When the reaction BH2* → BH* + H* (decomposition of an adsorbed fragment; the group's H moves to a surface Si atom that is three or more bonds from its site, and its B atom bonds to a surface Si atom that is two bonds from its site) at the two atoms of one dimer (Si-BH2 and Si-H) on otherwise adsorbate-free Si0.5Ge0.5(001) 2×1 surface, epitaxially strained to Si (−2.0%) (surface cell area 2.36 nm²) is calculated with HSE06-D3(BJ)//r2SCAN+rVV10 (remark: not checked against measurements; a state with two lone dangling bonds may have a lower, spin-polarized form; one random arrangement of the alloy; the surface rearranged as it relaxed), the reaction energy is -0.29 eV.
We ran optB88-vdW//rev-vdW-DF2 on the reaction Ti(CH3)2Cp2* + H* → Ti(CH3)Cp2* + CH4* on Si/Ti-terminated C54-TiSi2(131) (axes a < b < c) (remark: this method puts whole depositions too far uphill; an adsorbate's ring lies on the surface, and has nearly left its metal) and found that its reaction energy (each species adsorbed separately) is -1.46 eV.
When the etch step ClF3(g) → Cl (on 4 Ni) + 3 F (each on 2 Ni) (ClF3 breaking its Cl-F bond) on clean Ni(100) (surface unit cell of 0.96 nm²) is calculated with rev-vdW-DF2//r2SCAN+rVV10 (remark: not checked against measurements), the reaction energy (from the separated reactants to the product) is -9.52 eV.
When CCHCHCC(ads) → CHCC(ads) + CHC(ads) on Cu(111) is calculated with RPBE//rev-vdW-DF2 (remark: not checked against measurements), the reaction energy (each species adsorbed separately) is 1.70 eV.
When the reaction Se-Se + HF → Se-F + H-Se of one molecule with one Se-Se bond in vitreous As2Se3 (averaged over 3 representative bonds) is calculated with rev-vdW-DF2 on r2SCAN+rVV10 geometries (remark: the same calculation in r2SCAN+rVV10 missed its lab check on reaction energies; a learned potential made the glass; many such bonds gave no path; at some sites the attacked bond doesn't fully break), the reaction energy (from the free gas and the empty glass, negative if favourable) is 1.14 eV.
When the O-transfer step from adsorbed IrO2 to the Ir(100) surface, IrO2* → IrO* + O* is calculated with optB88-vdW//rev-vdW-DF2 (remark: this method puts whole depositions too far uphill), the reaction energy (each species adsorbed separately) is -0.73 eV.
We ran r2SCAN on r2SCAN+rVV10 geometries on the reaction Si-O + CH3OH → Si-OCH3 + H-O of one molecule with one Si-O bond in non-crystalline silicon oxycarbide containing 9 atom % C but no H (simulation cell Si42C10O64) (averaged over 3 representative bonds) (remark: the same calculation in r2SCAN+rVV10 missed its lab check on reaction energies; the glass is a bond-switching model) and found that its reaction energy (from the free gas and the empty glass, negative if favourable) is 1.00 eV.
We ran HSE06-D3(BJ)//r2SCAN+rVV10 on the etch step (*Si)SiF3 + Cl2(g) → *SiCl + SiClF3(g) (Cl2 breaking the last Si-Si back bond; once the site has reacted with 2 F2) on Si(111), with one F on each top Si atom (1.15 nm² cell) (remark: not checked against measurements; an adsorbed atom starts beneath the surface; may include the relief of strain in an etched pit) and found that its reaction energy (from the separated reactants to the separated products) is -3.37 eV.
When the bond scission of adsorbed Al(CH2CHCH2)(C2H5) that gives Al(CH2CHCH2)* and C2H5* on the Al-terminated (100) surface of NiAl is calculated with rev-vdW-DF2 (remark: this method puts whole depositions too far uphill), the reaction energy (each species adsorbed separately) is -0.17 eV.
When the reaction Si-Si + HBr → Si-Br + H-Si of one molecule with one Si-Si bond in amorphous hydrogenated silicon with 10 at.% hydrogen content (simulated as H12Si108) (scission of a representative 2.35 Å Si–Si bond, attacked end attached to 4 Si, leaving end to 4 Si at 98°, 100° and 102° relative to the scissile bond) is calculated with r2SCAN+rVV10 (remark: this method missed its lab check on reaction energies; a learned potential made the glass; some cells of the glass have a lower form; the molecule splits at another bond first), the reaction energy (from the free gas and the empty glass, negative if favourable) is 1.91 eV.
When the SiBr2* → SiBr* + Br* step on ZrSi2(021) with Si termination and axes c < a < b is calculated with rev-vdW-DF2 (remark: not checked against measurements), the reaction energy (each species adsorbed separately) is -0.97 eV.
When the reaction N-AlMeCl* + NH2 → N-AlMe(NH2)* + Cl (ligand's substitution by a radical; following N-H* + AlMe2Cl → N-AlMeCl* + CH4; the grafted Al is bonded to one N and one NH2 of the surface) on (10-10) surface of AlN with one NH2 group on each outermost aluminum atom and one hydrogen atom on each outermost nitrogen atom (0.93 nm² surface cell) is calculated with r2SCAN+rVV10 (remark: not checked against measurements), the reaction energy (from the separated reactants to the separated products) is 0.84 eV, the reaction energy (from the separated reactants to the adsorbed products, before desorption) is -0.63 eV and the desorption energy of the gaseous product is 1.46 eV.